Calculated properties

formula  symmetry  method  mean electron effective mass [m_e]
Ni2ZnK3F9  P4/mmm  r2SCAN+U  4.60
InMnCaCl5  C2/c  r2SCAN+U+rVV10  1.70
TlFr4F5  I4  r2SCAN  1.40
W3AgO9F  Cc  r2SCAN  4.30